Simulation summary

r2SCAN with HSE06 band edges predicts that a Va_O center in YScO3 in P63cm, No. 185 (on the 6c site with fractional coordinates (0.36, 0, 0.44)) (remark: further charges may be stable) has an emission FWHM at 300 K for hole capture in charge state +1 of 0.63 eV. DFT-r2SCAN predicts that CuMnFeS4(0 0 1) surface in P4122, No. 91 (Cu-terminated, with S beneath and, on the other side, S-terminated, with MnFeS2 beneath) has an average surface energy of the two slab faces of 0.49 J m-2 and a mean tensile surface stress averaged over in-plane directions of 1.2 N/m.